DFT results

AgSnF₆ in P1̄, #2, neutral V_Ag center, 32-atom supercell; r²SCAN; average outward displacement of the defect's nearest neighbors: 0.145 Å; largest atomic shift in the host crystal: 0.232 Å
Hf₂TiS₂Se₄ in C2/m, #12, nanosheet, layer count 2; HSE06+D3; theoretical minimum direct energy gap: 0.973 eV
Ga3Al2N2P3 in Cm, (010) surface, 5.3 Å film; r2SCAN+D4; valence band maximum below the vacuum level: 5.5 eV
Ga₅NPAs₃ in Imm2, #44, (1 0 0) facet, film 7.6 angstroms in thickness; WC; theoretical minimum direct energy gap: 0.218 eV
Au₃Ga₂Al in Pmmn, #59, (0 0 1) facet, film 10.5 angstroms in thickness; HSE06; mean density of states in a window of roughly ±0.2 eV centred on E_F: 0.225 states/eV per atom
CoNi₄ in C2/m, #12, (1 0 0) facet, film 10.6 angstroms in thickness; PBEsol; work function: 4.9 eV
Ir₈Si₃Ge in Pm, #6; HSEsol+SOC; mean density of states in a window of roughly ±0.4 eV centred on E_F: 0.361 states/eV per atom
Nb5Se4 in I4/m, Bi substituting for Nb (7-fold site), 1 in 15; SG4; mean density of states in a window of roughly ±0.4 eV centred on E_F: 0.545 states/eV per atom